First-principles data

With r2SCAN+rVV10, we obtain for (001)-oriented polar orthorhombic Hf0.5Zr0.5O2 (space group Pca2_1) between short-circuited titanium-terminated TiN(111) electrodes (8 cation planes thick, ordered alloy, rock-salt TiN strained to fit the film, abrupt single-domain model, polarization counted from cubic fluorite, polarized from bottom to top, with one added O atom between cation planes 3 and 4 from the bottom, one per 79 Å², neutral cell) (remark: not checked against measurements; the film became distorted at an interface) an added-O formation energy with O2 at 0 K as reference, no corrections of -3.12 eV, an excess Bader electron count due to the defect, summed over the bottom electrode's own atoms of -0.12, a Bader electron transfer ΔN (defect → top-electrode atoms) of -0.07 and a Bader charge of the added O of -1.28 e.